Task: estimate the binary-encounter-Bethe (BEB) theory on G0W0 levels//ωB97X-D3(BJ) result for gaseous ZnEt(NiPr2) (name: (diisopropylamido)(ethyl)zinc) (remark: this method missed its lab check).
Answer: peak total electron-impact ionization cross section 29.1 Å²

Task: estimate the binary-encounter-Bethe (BEB) theory on Hartree-Fock orbitals with an ωB97M-V threshold result for gaseous GeCl2Br2 (name: dibromodichlorogermane) (remark: this method missed its lab check).
Answer: peak total electron-impact ionization cross section 15.9 Å²

Task: estimate the binary-encounter-Bethe (BEB) theory on G0W0 levels//ωB97X-D3(BJ) result for gaseous TaCl3(OiPr)2 (name: trichlorodiisopropoxotantalum) (remark: not checked against measurements).
Answer: peak total electron-impact ionization cross section 35.2 Å² and electron energy at the peak of the ionization cross section 74 eV

Q: What does binary-encounter-Bethe (BEB) theory on Hartree-Fock orbitals with an ωB97M-V threshold give for gaseous SbH(NHMe)2 (name: hydridobis(methylamido)antimony) (remark: this method missed its lab check)?
A: The peak total electron-impact ionization cross section is 15.3 Å².

Q: What does binary-encounter-Bethe (BEB) theory on G0W0 levels//ωB97X-D3(BJ) give for gaseous GaF(OH) (name: fluoro(hydroxo)gallium) (remark: this method missed its lab check)?
A: The peak total electron-impact ionization cross section is 6.31 Å².

Q: What does binary-encounter-Bethe (BEB) theory on G0W0 levels//ωB97X-D3(BJ) give for gaseous NbF4(OtBu) (name: (tert-butoxo)tetrafluoroniobium) (remark: not checked against measurements)?
A: The peak total electron-impact ionization cross section is 20.6 Å² and the electron energy at the peak of the ionization cross section is 95 eV.

Task: estimate the binary-encounter-Bethe (BEB) theory on G0W0 levels//ωB97X-D3(BJ) result for gaseous ZrCl4(PH3) (name: tetrachloro(phosphine)zirconium) (remark: not checked against measurements).
Answer: peak total electron-impact ionization cross section 22.9 Å² and electron energy at the peak of the ionization cross section 67 eV

Task: estimate the binary-encounter-Bethe (BEB) theory on Hartree-Fock orbitals with an ωB97M-V threshold result for gaseous SiMe3(O2CH) (name: (formato)trimethylsilane) (remark: this method missed its lab check).
Answer: peak total electron-impact ionization cross section 15.7 Å²